Simulation summary

[harmonic transition-state theory on RPBE//rev-vdW-DF2] CCCCHO* dissociation to CCCCO* + H* at the (10-11) surface of ruthenium: log10 of the forward rate constant in s⁻¹ (200 °C) = 7.4, log10 of the forward rate constant in s⁻¹ (300 °C) = 8.4, log10 of the forward rate constant in s⁻¹ (400 °C) = 9.2, log10 of the backward rate constant in s⁻¹ (300 °C, per site at unit coverages) = 7.2